formula	symmetry	case	theory	remark	result
CsTl2NbSe4	I-42m	-	DFT-r2SCAN	-	calculated band gap 2.42 eV
monoclinic MgBeGe2P4	C2	-	N12-SX	-	calculated band gap 2.04 eV
tetragonal BeAl2SiN4	I-42m	Ga dopant on an Al site (GaAl), 1 in 16	DFT-r2SCAN	-	calculated widest gap near the Fermi level 4.037 eV; calculated gap between filled and empty levels 4.037 eV
Cu3Au-type PtNi3	-	Ir dopant on a Ni site (IrNi), 1 in 24	DFT-r2SCAN	-	lattice constant a 3.639 Å; mean distance from the doped site to its 12 nearest neighbours 2.596 Å; change in volume per atom 1.161 %
hexagonal UCuGe	P-6m2	(11-20) facet, 4.1 Å film	DFT-HSE06	-	net magnetic moment 1.23 μB per atom
cubic AgAl7	Fm-3m	Zn dopant on an Al site (ZnAl) (next to 2 Ag and 10 Al), 1 in 28	DFT-PBEsol	-	density of states within about 0.4 eV of the Fermi level 0.381 states/eV per atom
tetragonal Co3PdNi3	I4mm	(100) facet, 5.0 Å film	EAM (force field)	-	surface energy 1.94 J/m²
rhombohedral ordered In1.5Ga0.5O3	R-3	-	BLYP+U	-	calculated widest gap near the Fermi level 1.054 eV; calculated gap between filled and empty levels 1.054 eV
rhombohedral Ba3SrO3	R3m	-	MACE-MPA-0 (machine-learned potential)	-	shear modulus (Hill average) 10.75 GPa; Young's modulus (Hill average) 28.20 GPa; highest zone-centre vibration of the computed cell 326.1 cm⁻¹; energy of mixing from Ba4O3 and Sr4O3 in the P-43m structure 1.484 meV/atom; Poisson's ratio (Hill average) 0.312; longitudinal speed of sound in a polycrystal 3.085 km/s
monoclinic Sr2In2Al	C2/m	(001) facet, 10.5 Å film	DFT-PBEsol	-	work function 3.00 eV
Ti2V2GaS8	Imm2	(110) surface, 14.5 Å film	DFT-HSE06	doubtful	electron affinity 5.24 eV
tetragonal CoAu2Zn5	I4/mmm	(100) facet, 9.8 Å film	HSEsol	-	calculated band gap 0.00 eV
orthorhombic K2Ag2ZrTe4	C222	vanadium dopant on a Zr site, 1 in 4	DFT-r2SCAN	-	net spin moment of the cell 1 μB; largest spin moment on one atom 1.335 μB
orthorhombic ordered CdSe0.125Te0.875	Pmm2	-	DFT-r2SCAN	doubtful	refractive index at 589 nm 3.016; refractive index at 193 nm 1.784; extinction coefficient at 193 nm 2.223
NaIBr3	P-1	S substituting for Br (3-fold site), 1 in 18	DFT-r2SCAN	doubtful: it includes the strain energy of another functional's geometry	substitution energy 1.61 eV
tetragonal Rb2MgMnF6	P4/mmm	-	DFT-r2SCAN	not the ground state	shear modulus (Hill average) 41.46 GPa; Young's modulus (Hill average) 105.0 GPa; elastic constant C11 131.6 GPa; elastic constant C12 46.87 GPa; elastic constant C13 46.70 GPa; elastic constant C33 131.0 GPa
BaSe2S	P-421m	Rb substituting for Ba, 1 in 8	PET-MAD-S 1.6 (machine-learned potential)	-	substitution energy 2.51 eV
Ni3Fe	P63/mmc	Al substituting for Fe, 1 in 6	DFT-r2SCAN	-	density of states within about 0.4 eV of the Fermi level 0.630 states/eV per atom; spin polarisation near the Fermi level -55.52 %; net spin moment of the cell 27.31 μB; largest spin moment on one atom 3.189 μB
tetragonal Mn3FeNi2	P4/mmm	-	MEAM (force field)	-	lowest optical phonon at the zone centre (negative if imaginary) 131.8 cm⁻¹
cubic indium digermanate	-	Pt dopant on an In site (PtIn), 1 in 8	DFT-PBEsol	-	calculated gap between filled and empty levels 0.229 eV
InSbSe3	-	Pb dopant on an In site (PbIn) in a sheet, 14.3% Pb	DFT-r2SCAN	-	net spin moment of the cell 0.998 μB; largest spin moment on one atom 0.087 μB
orthorhombic Ta4Nb5W	Amm2	-	DFT-r2SCAN	-	formation energy -0.01 eV per atom
CaZnSn	F-43m	Ga substituting for Sn, 1 in 8	DFT-PBEsol	-	density of states within about 0.4 eV of the Fermi level 0.192 states/eV per atom
L21 ScAu2Al	-	(110) facet, 4.6 Å film	DFT-r2SCAN	-	work function 4.08 eV
CaMg5Pt6	Cmmm	(010) surface, 12.7 Å film	DFT-PBEsol	doubtful	density of states within about 0.2 eV of the Fermi level 0.321 states/eV per atom
PdAuIn2	P-3m1	(10-10) surface, 7.3 Å film	DFT-PBEsol	-	surface energy 0.81 J/m²
moly disilicide (MoSi2)	-	slab model of the (101) surface, about 12 Å thick	WC	-	density of states within about 0.2 eV of the Fermi level 0.442 states/eV per atom
tetragonal Ca3Mg2Al	P4/mmm	(110) facet, 8.1 Å film	DFT-PBEsol	-	surface energy 0.71 J/m²
rock-salt TaC	Fm-3m	S substituting for C, 1 in 27	DFT-PBEsol	-	substitution energy 1.27 eV
TiTa2Mo	Immm	-	DFT-r2SCAN	-	volume 17.1 Å³ per atom
orthorhombic Rh3CoRu3Ti	Pmm2	-	PET-OMat-S (machine-learned potential)	-	volume 13.7 Å³ per atom
trigonal Rh3NiGa2	P-3m1	(11-20) facet, 6.3 Å film	r²SCAN+rVV10	-	spin polarisation near the Fermi level -29.10 %; largest spin moment on one atom 1.125 μB